DFT results

DFT-r2SCAN run on hexagonal Ba5In2Ga3Bi (P-6m2) finished: mass density = 5.97 g/cm3, cohesive energy Ec = 3.03 eV/atom, DOS at EF = 0.209 per eV per atom